Ce2 N3 Th1 (#164) / r2SCAN meta-GGA / atomic volume 17 Å3/atom
As2 Fe2 O9 Rb2 (#62) / r²SCAN+U / atomic volume 15 Å3/atom
B1 Ba1 P1 Ru2 (#107) / r2SCAN meta-GGA / atomic volume 19 Å3/atom
BaCu6P4 (I4/mmm) / r2SCAN meta-GGA / atomic volume 16 Å3/atom